DFT results

V_O + F near the interface of a-Al₂O₃ on a-InGaZnO₄, 1.5 Å into the amorphous InGaZnO4 from interface 1
functional: r2SCAN
remark: one site in one model; a nearby site is lower; a lower state of another sort isn't counted; a lower structure may be missing; not checked against measurements
binding energy (positive if bound) relative to interstitial F 6.3 Å into the amorphous InGaZnO4 (Fermi level at the VBM of amorphous InGaZnO4): 1.92 eV